DFT results

[r²SCAN ΔSCF on r²SCAN+rVV10 geometries] Mo(110), with half a layer of O in threefold hollows (2×1), C atom (bonded to 3 C and Ru; one of 2 alike) of intact adsorbed tricarbonyl(2,3-dimethylbutadiene)ruthenium, coverage 0.89 per nm² (remark: not checked against measurements; at best metastable, as a reacted form is lower): core-level C 1s binding-energy shift (relative to C bonded to 3 C and Ru in gaseous Ru(dmbd)(CO)3, after adding the adsorbate-free surface's work function) = -1.25 eV, initial-state part of the C 1s shift (relative to C bonded to 3 C and Ru in gaseous Ru(dmbd)(CO)3, after adding the adsorbate-free surface's work function) = 0.88 eV, final-state (screening) part of the C 1s shift (relative to C bonded to 3 C and Ru in gaseous Ru(dmbd)(CO)3, after adding the adsorbate-free surface's work function) = -2.13 eV
[PBEsol ΔSCF on r²SCAN+rVV10 geometries] bare AlN(10-10), C atom (bonded to 2 H and C, and to N of the surface) of intact adsorbed C2H4, coverage 1.08 per nm² (remark: not checked against measurements): C 1s core-level shift with respect to C bound to 2 H and another C in gaseous C₂H₄ = -0.81 eV
[PBEsol ΔSCF on r²SCAN geometries] diamond (C), zirconium on a lattice site (Zr_C), charge 0, atom: C with 3 C at 1.51 Å and 1 Zr at 2.11 Å, 2.1 Å from the defect (remark: such values missed their lab check): ΔE_B(C 1s) relative to the perfect crystal = -2.10 eV
[r²SCAN ΔSCF on r²SCAN+rVV10 geometries] bare TiN(100), C atom (in C5H5Ru; bonded to H, 2 C and Ru; one of 5 alike) of the adsorbed product of the step RuCp2 → Ru(C5H5)* + C5H5*, coverage 0.86 per nm² (remark: not checked against measurements; the product may have lower forms): chemical shift of the carbon 1s binding energy relative to C with one H, 2 C and one Ru as neighbours in ruthenocene vapour, with the surface's pre-adsorption work function added = -2.54 eV, initial-state part of the C 1s shift (relative to C bonded to H, 2 C and Ru in gaseous RuCp2, after adding the adsorbate-free surface's work function) = -0.48 eV, final-state (screening) part of the C 1s shift (relative to C bonded to H, 2 C and Ru in gaseous RuCp2, after adding the adsorbate-free surface's work function) = -2.06 eV
[r²SCAN ΔSCF on r²SCAN+rVV10 geometries] amorphous HfO₂ with 6.7 OH groups/nm², C atom (bonded to H and 2 N) of intact adsorbed imidazole, adsorption density 0.84 nm⁻² (remark: not checked against measurements; one small patch, and a learned potential made the glass): core-level C 1s binding-energy shift (relative to C bonded to H and 2 N in gaseous imidazole) = -0.74 eV, initial-state part of the C 1s shift (relative to C bonded to H and 2 N in gaseous imidazole) = 0.69 eV, final-state (screening) part of the C 1s shift (relative to C bonded to H and 2 N in gaseous imidazole) = -1.43 eV
[PBEsol ΔSCF on r²SCAN geometries] monoclinic HfO2(001) between Ti3AlC(001) electrodes, C atom (bonded to 6 Ti at 2.02 to 2.10 Å; 2.9 Å from the defect's centre; 2.0 Å into the electrode from the electrode's outer plane) at interstitial H (4.1 Å into the electrode from the electrode's outer plane) in a stack (remark: atoms' shifts narrowly missed their lab check; one small model of the interface; the stack's own moments are left out): C 1s chemical shift relative to the same atom in the absence of the defect = 0.03 eV, C 1s chemical shift due to initial-state effects, relative to the same atom in the defect-free system = 0.03 eV, final-state component of the C 1s CLS vs. the same atom in the defect-free cell = 0.00 eV
[RPBE ΔSCF on r²SCAN+rVV10 geometries] bare Ru(0001), C atom (bonded to H, O and C, and to 2 Ru of the surface) of intact adsorbed MeCHO, coverage 0.99 per nm² (remark: not checked against measurements; at best metastable, as a reacted form is lower): core-level C 1s binding-energy shift (relative to C bonded to H, O and C in gaseous MeCHO, after adding the adsorbate-free surface's work function) = -3.39 eV
[r²SCAN ΔSCF on r²SCAN+rVV10 geometries] bare (100)-oriented silicon surface with asymmetric dimers in a primitive (2×2) pattern, C atom (bonded to H and 2 C; one of 4 alike) of intact adsorbed MgCp2, adsorption density 0.85 nm⁻² (remark: not checked against measurements; partly dissociated, with a bond stretched by over 18%; less sure, as electrons probably drifted into a level that the hole pulls down): C 1s core-level shift with respect to C bound to H, 2 C and Mg in gas-phase magnesocene = -0.63 eV, final-state (screening) part of the C 1s shift (relative to C bonded to H, 2 C and Mg in gaseous MgCp2) = -2.23 eV
[r²SCAN ΔSCF on r²SCAN+rVV10 geometries] hydroxylated α-Al₂O₃(0001) surface with 15.3 bridging OH groups per nm², C atom (in C8H24N4Ta; bonded to 3 H and N; one of 8 alike) of the adsorbed product of the step O-H* + Ta(NMe2)5 → O-Ta(NMe2)4* + HNMe2, adsorption density 0.73 nm⁻² (remark: not checked against measurements; the product may have lower forms): core-level C 1s binding-energy shift (relative to C bonded to 3 H and N in gaseous Ta(NMe2)5) = -1.21 eV, initial-state part of the C 1s shift (relative to C bonded to 3 H and N in gaseous Ta(NMe2)5) = -0.42 eV, final-state (screening) part of the C 1s shift (relative to C bonded to 3 H and N in gaseous Ta(NMe2)5) = -0.79 eV
[HSE06 ΔSCF on r²SCAN+rVV10 geometries] (101)-oriented α-cristobalite SiO₂ with a single-silanol surface concentration of 4.9 × 10¹⁴ cm⁻², C atom (in C13H17HfO; bonded to 3 H and O) of the adsorbed product of the step O-H* + Hf(MeCp)2Me(OMe) → O-Hf(MeCp)2(OMe)* + CH4, adsorption density 0.61 nm⁻² (remark: not checked against measurements; the product may have lower forms): core-level C 1s binding-energy shift (relative to C bonded to 3 H and O in gaseous Hf(MeCp)2Me(OMe)) = 0.30 eV
[r²SCAN ΔSCF on r²SCAN+rVV10 geometries] bare, unpassivated amorphous InGaZnO₄, C atom (in C5H5Mg; bonded to H and 2 C) of reacted MgCp2 (split into C5H5Mg (on O and Zn) and C5H5 (on In)), adsorption density 0.86 nm⁻² (remark: not checked against measurements; one small patch, and a learned potential made the glass; other products may be lower): C 1s core-level shift with respect to C bound to H, 2 C and Mg in gas-phase magnesocene = -0.11 eV, initial-state part of the C 1s shift (relative to C bonded to H, 2 C and Mg in gaseous MgCp2) = 1.19 eV, final-state (screening) part of the C 1s shift (relative to C bonded to H, 2 C and Mg in gaseous MgCp2) = -1.30 eV
[RPBE ΔSCF on r²SCAN+rVV10 geometries] clean (001) face of TiSi₂ in the C54 structure, C atom (bonded to 3 H and Si; one of 3 alike) of intact adsorbed SiMe3Cl, adsorption density 0.64 nm⁻² (remark: not checked against measurements; the thin slab distorts; the surface is metastable, as it has a lower form; at best metastable, as a reacted form is lower; a charge-transfer final state, so the main line may lie higher): C 1s XPS chemical shift vs. C bonded to 3 H and Si in TMCS vapor with the work function of the adsorbate-free surface added = -0.62 eV
[PBEsol ΔSCF on r²SCAN+rVV10 geometries] β-Si3N4(0001) with 6.0 NH2 and 6.0 NH per nm², C atom (in C13H17HfO; bonded to 3 H and C; one of 2 alike) of the adsorbed product of the step N-H* + Hf(MeCp)2Me(OMe) → N-Hf(MeCp)2(OMe)* + CH4, coverage 0.67 per nm² (remark: not checked against measurements; the product may have lower forms): core-level C 1s binding-energy shift (relative to C bonded to 3 H and C in gaseous Hf(MeCp)2Me(OMe)) = -0.75 eV
[RPBE ΔSCF on r²SCAN+rVV10 geometries] bare Ir(111), C atom (bonded to H and 2 C, and to Ir of the surface; one of 4 alike) of intact adsorbed benzotriazole, coverage 0.98 per nm² (remark: not checked against measurements): core-level C 1s binding-energy shift (relative to C bonded to H and 2 C in gaseous benzotriazole, 1.38 and 1.41 Å from its heavy neighbours, after adding the adsorbate-free surface's work function) = -0.61 eV
[r²SCAN ΔSCF on r²SCAN+rVV10 geometries] bare RuAl(110), C atom (bonded to H and 2 C, and to Ru of the surface; one of 4 alike) of intact adsorbed benzotriazole, coverage 1.00 per nm² (remark: not checked against measurements): core-level C 1s binding-energy shift (relative to C bonded to H and 2 C in gaseous benzotriazole, 1.38 and 1.40 Å from its heavy neighbours, after adding the adsorbate-free surface's work function) = -1.42 eV, initial-state part of the C 1s shift (relative to C bonded to H and 2 C in gaseous benzotriazole, 1.38 and 1.40 Å from its heavy neighbours, after adding the adsorbate-free surface's work function) = 1.17 eV, final-state (screening) part of the C 1s shift (relative to C bonded to H and 2 C in gaseous benzotriazole, 1.38 and 1.40 Å from its heavy neighbours, after adding the adsorbate-free surface's work function) = -2.59 eV
[PBEsol ΔSCF on r²SCAN+rVV10 geometries] (100)-oriented Si₀.₅Ge₀.₅ in the 2×1 dimer reconstruction with one chemisorbed H at every dimer atom, C atom (in C4H10Al; bonded to 2 H, C and Al; one of 2 alike) of reacted AlEt3 (split into C4H10Al (on Ge) and C2H5 (on Si)), adsorption density 0.82 nm⁻² (remark: not checked against measurements; one random arrangement of the alloy; other products may be lower): ΔBE(C 1s) vs. C bonded to 2 H, C and Al in AlEt3(g) = -0.97 eV